Task: estimate the DFT (r2SCAN) result for La3Cu4Ag2 (space group C2/m).
Answer: formation energy per atom -0.21 eV atom⁻¹

Task: estimate the r²SCAN+rVV10 result for C6H14Cl2Na2O9S2 (space group C2/c).
Answer: formation energy per atom -0.84 eV atom⁻¹

Task: estimate the DFT (r2SCAN) result for NaAg2GaF8 (space group C2/m).
Answer: formation energy per atom -2.11 eV atom⁻¹

Q: What does DFT (r2SCAN) give for Li2Ba3PaO6 (space group P-3m1)?
A: The formation energy per atom is -2.86 eV atom⁻¹.